Calculated properties

We ran PBEsol ΔSCF on r2SCAN+rVV10 geometries on a surface Zr atom (bonded to 6 O; 1.7 Å below the surface's top heavy atom; one of 3 alike) of hydroxylated monoclinic ZrO<sub>2</sub>(-111) surface (4.5 bridging OH/nm²) (remark: its lab check passed, but had no case like this; its calibration, in a metal, may not carry over; less sure for a transition metal in a compound) and found that its Zr 3d5/2 XPS binding energy on the vacuum scale with single-line experimental calibration is 185.60 eV.